Calculated properties

* (100) Y3AlO surface (No. 221): r²SCAN+rVV10 specific surface energy 1.23 J m-2
* (0001) CuTaF6 surface (No. 148): r²SCAN+rVV10 specific surface energy 0.39 J m-2
* (100) BaTbAgS3 surface (No. 12): r2SCAN meta-GGA specific surface energy 0.45 J m-2
* (010) Mn6Co5Ge surface (No. 65): r2SCAN meta-GGA specific surface energy 2.00 J m-2
* (26-1) Nb2Ni7 surface (No. 12), spin-unpolarized: r2SCAN meta-GGA specific surface energy 2.63 J m-2
* (0001) hexagonal Laves phase FeBe2 surface: r2SCAN meta-GGA specific surface energy 2.88 J m-2
* (11-1) PbTiO4 surface (No. 13): r2SCAN meta-GGA specific surface energy 0.93 J m-2
* (310) LaNi4Zn8 surface (No. 139), spin-unpolarized: r2SCAN meta-GGA specific surface energy 1.32 J m-2
* (10-12) Mo2Ni3Si surface (No. 194): r2SCAN meta-GGA specific surface energy 2.97 J m-2
* WFe2 (P63/mmc), (11-20) surface: r2SCAN meta-GGA specific surface energy 2.91 J m-2
* (0001) NiGeTeO6 surface (No. 163): r2SCAN meta-GGA (remark: may be polar) specific surface energy 1.83 J m-2
* (112) In2AsP surface (No. 115): r2SCAN meta-GGA specific surface energy 0.64 J m-2
* (221) LaMg4Al2 surface (No. 136): r2SCAN meta-GGA specific surface energy 0.84 J m-2
* (101) SiC6As2H18Cl4 surface (No. 14): r²SCAN+rVV10 specific surface energy 0.13 J m-2
* (010) orthorhombic Gd2TiO5 surface: r2SCAN meta-GGA specific surface energy 1.09 J m-2
* ZnNi15Si8O32 (C2/m), (11-1) surface: r²SCAN+U specific surface energy 1.81 J m-2
* (111) pyrochlore gadolinium zirconate surface: r2SCAN meta-GGA specific surface energy 1.06 J m-2
* (103) Ba7TiW8O32 surface (No. 82): r2SCAN meta-GGA specific surface energy 0.49 J m-2
* CaMg2As2 (P-3m1), (0001) surface: r2SCAN meta-GGA specific surface energy 0.71 J m-2
* (10-1) Mg4Ga8Sn4AsN15 surface (No. 8): r2SCAN meta-GGA (remark: may be polar) specific surface energy 1.52 J m-2
* (001) Y2AlGe surface (No. 38): r2SCAN meta-GGA specific surface energy 0.96 J m-2
* (510) Ru3Ir7 surface (No. 12): r2SCAN meta-GGA specific surface energy 2.64 J m-2
* (110) Ti3W2O12 surface (No. 60): r2SCAN meta-GGA specific surface energy 0.76 J m-2
* SmNi2Sn2 (P21/m), (103) surface, no spin: r2SCAN meta-GGA specific surface energy 1.15 J m-2
* (010) Cu2CdGeTe3Se surface (No. 8): r²SCAN+rVV10 specific surface energy 0.54 J m-2
* (100) RuRh16Pt7 surface (No. 8): r2SCAN meta-GGA specific surface energy 2.54 J m-2
* Pb2InI5 (I4/mcm), (114) surface: r²SCAN+rVV10 specific surface energy 0.24 J m-2
* (011) La2IrCu3 surface (No. 59): r2SCAN meta-GGA specific surface energy 0.95 J m-2
* (310) Cd4ZnTe5 surface (No. 82): r2SCAN meta-GGA specific surface energy 0.37 J m-2
* (114) ZrTaRu2 surface (No. 123): r2SCAN meta-GGA specific surface energy 2.31 J m-2
* (010) Y2Ir5B4 surface (No. 69): DFT (PBEsol) specific surface energy 2.11 J m-2
* Hf3TaRu4 (P4/mmm), (214) surface: r2SCAN meta-GGA specific surface energy 2.56 J m-2